Crystal  Space group  Method  Result
hexagonal Cd3Th  P6_3/mmc  r2SCAN  minimum Cd–Cd interatomic distance 3.07 Å; minimum Th–Cd interatomic distance 3.24 Å
triclinic C14H14BrFO  P1  r2SCAN+rVV10  minimum C–H interatomic distance 1.08 Å; minimum C–O interatomic distance 1.22 Å; minimum C–C interatomic distance 1.33 Å; minimum C–F interatomic distance 1.37 Å; minimum C–Br interatomic distance 1.90 Å
Cu2AuF8  C2/m  r2SCAN+rVV10  minimum Cu–F interatomic distance 1.77 Å; minimum Au–F interatomic distance 1.92 Å
rhombohedral Ba3Te2  R-3m  r2SCAN+rVV10  minimum Ba–Te interatomic distance 3.48 Å
monoclinic Br6PuTl3  P2_1/c  r2SCAN+U  minimum Pu–Br interatomic distance 2.88 Å; minimum Tl–Br interatomic distance 3.27 Å
hexagonal barium cuprate  P6_3/mmc  r2SCAN  minimum Cu–O interatomic distance 1.72 Å; minimum Ba–O interatomic distance 2.69 Å
Pb2Ge(SeO3)4  P21/c  r2SCAN  minimum Se–O interatomic distance 1.67 Å; minimum Ge–O interatomic distance 1.88 Å; minimum Pb–O interatomic distance 2.35 Å
cubic BiSb3Sn4  Pm-3m  r2SCAN+rVV10  minimum Sn–Bi interatomic distance 3.08 Å; minimum Sn–Sb interatomic distance 3.08 Å
triclinic C12H8F6O3  P-1  r2SCAN+rVV10  minimum H–O interatomic distance 0.98 Å; minimum C–H interatomic distance 1.08 Å; minimum C–F interatomic distance 1.34 Å; minimum C–C interatomic distance 1.36 Å; minimum C–O interatomic distance 1.36 Å
orthorhombic Ca3Si4Sr  Pmm2  r2SCAN  minimum Si–Si interatomic distance 2.45 Å; minimum Ca–Si interatomic distance 3.11 Å; minimum Sr–Si interatomic distance 3.16 Å
tetragonal Ca2Ge4Pt3Zr  P-4m2  r2SCAN  minimum Pt–Ge interatomic distance 2.50 Å; minimum Zr–Ge interatomic distance 2.70 Å; minimum Ca–Ge interatomic distance 3.20 Å
rhombohedral Bi6Mg8Pb  R-3  r2SCAN+rVV10  minimum Mg–Bi interatomic distance 2.91 Å; minimum Pb–Bi interatomic distance 3.31 Å
Cs3KHg2Cl8  P-3m1  r2SCAN+rVV10  minimum Hg–Cl interatomic distance 2.39 Å; minimum K–Cl interatomic distance 2.92 Å; minimum Cs–Cl interatomic distance 3.28 Å
Ni6PdPt12  R-3  r2SCAN  minimum Ni–Pt interatomic distance 2.63 Å; minimum Pt–Pt interatomic distance 2.64 Å; minimum Pd–Pt interatomic distance 2.76 Å
monoclinic Br4CCe4Cl  C2/m  r2SCAN+U  minimum Ce–C interatomic distance 2.54 Å; minimum Ce–Br interatomic distance 2.99 Å; minimum Ce–Cl interatomic distance 3.07 Å
triclinic Cl5HgMo  P-1  r2SCAN+U+rVV10  minimum Hg–Cl interatomic distance 2.31 Å; minimum Mo–Cl interatomic distance 2.46 Å
orthorhombic K2O12Te3Th  Pnma  r2SCAN  minimum Te–O interatomic distance 1.85 Å; minimum Th–O interatomic distance 2.34 Å; minimum K–O interatomic distance 2.58 Å
Tl4Er3ScS8  R-3m  r2SCAN+rVV10  minimum Sc–S interatomic distance 2.63 Å; minimum Er–S interatomic distance 2.70 Å; minimum Tl–S interatomic distance 3.18 Å
monoclinic Au2MgPd8  C2/m  r2SCAN  minimum Pd–Pd interatomic distance 2.75 Å; minimum Mg–Pd interatomic distance 2.76 Å; minimum Pd–Au interatomic distance 2.79 Å
orthorhombic CCaCo2Si  Cmcm  r2SCAN  minimum Co–C interatomic distance 1.72 Å; minimum Co–Si interatomic distance 2.33 Å; minimum Ca–C interatomic distance 2.57 Å
orthorhombic In4PtRhSc2  Amm2  r2SCAN  minimum Rh–In interatomic distance 2.70 Å; minimum Pt–In interatomic distance 2.73 Å; minimum Sc–Rh interatomic distance 2.84 Å; minimum Sc–Pt interatomic distance 2.88 Å
TaPt9Sn2  P4/mmm  r2SCAN  minimum Pt–Pt interatomic distance 2.76 Å; minimum Ta–Pt interatomic distance 2.76 Å; minimum Pt–Sn interatomic distance 2.82 Å
La5Sn13  Immm  r2SCAN  minimum Sn–Sn interatomic distance 2.87 Å; minimum La–Sn interatomic distance 3.19 Å
monoclinic CuY8Zn2  C2/m  r2SCAN  minimum Y–Zn interatomic distance 2.84 Å; minimum Y–Cu interatomic distance 2.98 Å
monoclinic Ag6Al3Zn  P2_1/m  r2SCAN  minimum Ag–Al interatomic distance 2.72 Å; minimum Ag–Zn interatomic distance 2.77 Å
monoclinic Mn2Na3O6  C2  r2SCAN+U  minimum Mn–O interatomic distance 1.90 Å; minimum Na–O interatomic distance 2.19 Å
tetragonal Cu2NbZn  P4/mmm  r2SCAN  minimum Cu–Zn interatomic distance 2.54 Å; minimum Nb–Nb interatomic distance 2.74 Å
tetragonal B2Rh5TiY2  P4/mbm  r2SCAN  minimum Rh–B interatomic distance 2.25 Å; minimum Ti–Rh interatomic distance 2.71 Å; minimum Y–B interatomic distance 2.74 Å
rhombohedral MgSc2YZn4  R-3m  r2SCAN  minimum Mg–Zn interatomic distance 2.85 Å; minimum Sc–Zn interatomic distance 2.85 Å; minimum Y–Zn interatomic distance 2.95 Å
monoclinic C3Ga3Nb4Ta2  C2/c  r2SCAN  minimum Ta–C interatomic distance 2.16 Å; minimum Nb–C interatomic distance 2.19 Å; minimum Ta–Ga interatomic distance 2.81 Å
tetragonal Al2MgRh4Sc  P4/mmm  r2SCAN  minimum Mg–Rh interatomic distance 2.63 Å; minimum Rh–Al interatomic distance 2.63 Å; minimum Sc–Rh interatomic distance 2.66 Å
monoclinic AcK2PuTe4  P2/m  r2SCAN+rVV10  minimum Pu–Te interatomic distance 3.18 Å; minimum Ac–Te interatomic distance 3.31 Å; minimum K–Te interatomic distance 3.47 Å